Computed values

[PBEsol+DMFT] trigonal VSn4Te10 (space group No. 164), -1% uniaxial deformation along [11-20]: calculated E_gap = 0.00 eV
[TASK] Ruddlesden-Popper Ba2SnO4 (space group I4/mmm), at 3 GPa: strong-absorption onset (α = 10 μm⁻¹) = 5.738 eV, reflectance at 589 nm = 9.364 %, n at 589 nm = 1.882, extinction coefficient κ (λ = 589 nm) = 0.000, n at 193 nm = 2.258, extinction coefficient κ (λ = 193 nm) = 0.303
[rVV10] monoclinic C4H10N2S4 (space group No. 14): electron band mass = 1.40 m₀
[GGA-PBEsol] triclinic MgGaInSe2STe (space group No. 1): hole effective mass (harmonic mean over directions) = 0.275 m₀
[MACE-MPA-0 (machine-learned potential)] SnS (space group I4/mmm): formation enthalpy = -0.44 eV per atom [experiment: SnS (Pnma): formation enthalpy -100 kJ/mol (298 K)]
[r²SCAN] orthorhombic Ta4VW (space group No. 51): density = 15.67 g/cm³, average distance from each atom to its closest neighbor = 2.764 Å, unit-cell edge length a = 6.463 Å, length of lattice vector b = 3.229 Å, c-axis lattice parameter = 9.736 Å
[Stillinger-Weber (force field)] rhombohedral Zn7S2Te5 (space group No. 160): B_0 = 78 GPa
[GGA-PBEsol] B4NAsSb2 (space group Amm2): average volume per atom = 13.7 A^3/atom